Q: What does transition-state theory on PBEsol with r²SCAN+rVV10's prefactor give for Co/Ag(111) (single adatom, 1.5% biaxial compression) (remark: not checked against measurements; only a scale, as the barrier is under 3 kT)?
A: The rate constant k_hop(25 °C) per path, easiest direction is 1.5e+11 s⁻¹, the rate constant k_hop(100 °C) per path, easiest direction is 2.6e+11 s⁻¹, the rate constant k_hop(250 °C) per path, easiest direction is 4.7e+11 s⁻¹ and the rate constant k_hop(400 °C) per path, easiest direction is 6.6e+11 s⁻¹.

Task: estimate the transition-state theory on r²SCAN+rVV10 with PBEsol's prefactor result for an isolated Ir adatom on Mo(100) (remark: this method missed its lab check on barriers; the slab's magnetism may be an artefact).
Answer: rate constant k_hop(25 °C) per path, easiest direction 3.9e-10 s⁻¹, rate constant k_hop(100 °C) per path, easiest direction 9e-06 s⁻¹, rate constant k_hop(250 °C) per path, easiest direction 0.85 s⁻¹ and rate constant k_hop(400 °C) per path, easiest direction 490 s⁻¹